DFT results

With hybrid DFT (HSE06), we obtain for TaB (Cmcm) (ε_biax = -0.8% in the (001) plane) (remark: without LO-TO splitting) a highest zone-center phonon frequency of 609 cm⁻¹.